Simulation summary

| formula | space group | method | result |
|---|---|---|---|
| PbMgYTaO6 | F-43m | hybrid DFT (HSE06) | theoretical density 8.048 g/cm³; mean nearest-neighbour (NN) spacing 2.128 Å; cell length a 7.900 Å; ⟨d_NN⟩ (Pb site, 12-fold coordination) 2.793 Å |
| Au3In2Pd | P3m1, trigonal | DFT (PBEsol) | theoretical density 13.77 g/cm³; mean nearest-neighbour (NN) spacing 2.765 Å; cell length a 3.220 Å; unit-cell edge length c 12.46 Å; ⟨d_NN⟩ (Pd site, 6-fold coordination) 2.729 Å |
| TiNi4Al3 | I4/mmm | DFT (r2SCAN) | theoretical density 6.222 g/cm³; mean nearest-neighbour (NN) spacing 2.494 Å; cell length a 4.110 Å; unit-cell edge length c 11.49 Å; average distance from the Al site to its first coordination shell 2.635 Å |
| Ge4Ir5Ni | Pm, monoclinic | DFT (PBEsol) | theoretical density 14.08 g/cm³; mean nearest-neighbour (NN) spacing 2.449 Å; cell length a 5.269 Å; b lattice parameter 3.987 Å; unit-cell edge length c 7.364 Å; lattice angle β of the conventional cell 93.01 degrees |